Calculated properties

Calculations on tetragonal Sn2HfZrO6 (P4/mmm) with SevenNet-l3i5 (machine-learned potential) yield a lowest optical phonon at the zone centre (negative if imaginary) of -170.9 cm⁻¹.

With HSE06@PBE, we obtain for tetragonal GeO2 (I-4m2) a calculated smallest direct gap of 5.210 eV. Experimentally, GeO2 (rutile, P42/mnm) has a band gap of 4.68 eV.

With GFN1-xTB (tight binding), we obtain for trigonal In4GaAlN6 (P3m1) an elastic constant C44 of 26.81 GPa, a Poisson's ratio (Hill average) of 0.328, a Vickers hardness (empirical estimate) of 4.847 GPa, a longitudinal speed of sound in a polycrystal of 4.732 km/s, a transverse speed of sound in a polycrystal of 2.393 km/s and an elastic Debye temperature of 318.3 K.

Calculations on 1T-SnSe2 (P-3m1) (at 2 GPa) with DFT (LDA) yield a lowest optical phonon at the zone centre (negative if imaginary) of 140.5 cm⁻¹.

With GW (G₀W₀@PBE), we obtain for SrCl2 (Pnnm) a calculated band gap of 7.93 eV. In the lab, SrCl2 (Fm-3m) shows a band gap of 7.5 eV.

With PET-OMAD-S (machine-learned potential), we obtain for HgZnPI (Pmm2) (-1% biaxial strain in the (001) plane) an energy relative to the unstrained cell of 1.337 meV/atom and a mean in-plane stress, positive in tension of -0.776 GPa.

Calculations on trigonal Hf2VN3 (P-3m1) (+1.2% biaxial strain in the (11-20) plane) with DFT-r2SCAN yield a lattice constant a of 3.165 Å, a lattice constant c of 15.09 Å, a density of 11.56 g/cm³, a mean distance to the nearest neighbour of 2.171 Å, a shortest distance from V to its first shell of neighbours of 2.028 Å and a longest distance from V to its first shell of neighbours of 2.343 Å.

With DFT (LDA), we obtain for HfSSe (P3m1) a lowest optical phonon at the zone centre (negative if imaginary) of 110.5 cm⁻¹.